Crystal & Case & Functional & Remark & Mean tilt of the tails from the surface normal [degrees] \\
\hline
bare NiAl(110) & ordered monolayer of the carboxylic acid C12H24O2 (R-COOH → RCOO* + ½ H2, R = undecyl), 3.46 molecules per nm², 2 per cell & rev-vdW-DF2 & this kind of calculation missed its lab check; such tilts were far too large & 53 \\
clean RuO2(110) & ordered monolayer of the phosphonic acid C18H39O3P (R-PO(OH)2 → RPO3H* + H*, R = octadecyl, H* on a surface anion), Γ = 3.4 molecules nm⁻², 2/cell & rev-vdW-DF2 & this kind of calculation missed its lab check; r2SCAN+rVV10's magnetism here may be an artefact; such tilts were far too large; a proton has passed between the heads, so the equation gives their average form; without spin, though the layer may be magnetic & 53.5 \\
pristine (111) facet of Ir & ordered monolayer of the carboxylic acid C7HF5O2 (R-COOH → RCOO* + ½ H2, R = pentafluorophenyl), Γ = 3.14 molecules nm⁻², 2/cell & rev-vdW-DF2 & this kind of calculation missed its lab check; such tilts were far too large & 0.0 \\
Al2O3(1-102) (α phase, clean surface) & ordered monolayer of the thiol C6H6S (R-SH → RS* + H*, R = phenyl, H* on a surface anion), Γ = 4.11 molecules nm⁻², 2/cell & rev-vdW-DF2 & this kind of calculation missed its lab check; such tilts were far too large & 41 \\
Si(111) with every atop Si site capped by one H atom & ordered monolayer of the alkene C8H3F5 (Si-H* + R-CH=CH2 → Si-CH2CH2R*, R = pentafluorophenyl), Γ = 3.13 molecules nm⁻², 2/cell & rev-vdW-DF2 & this kind of calculation missed its lab check; such tilts were far too large & 9.5 \\
clean h-La2O3(0001) surface & ordered monolayer of the sulfonic acid C6H6O3S (R-SO3H → RSO3* + H*, R = phenyl, H* on a surface anion), Γ = 4.99 molecules nm⁻², 2/cell & rev-vdW-DF2 & this kind of calculation missed its lab check; such tilts were far too large; includes a rearrangement of the surface & 12.5 \\
clean rutile SnO2(110) slab & ordered monolayer of the thiol C12H10S (R-SH → RS* + H*, R = biphenyl-4-yl, H* on a surface anion), Γ = 3.11 molecules nm⁻², 2/cell & rev-vdW-DF2 & this kind of calculation missed its lab check; sensitive to the slab's thickness; such tilts were far too large & 47.5 \\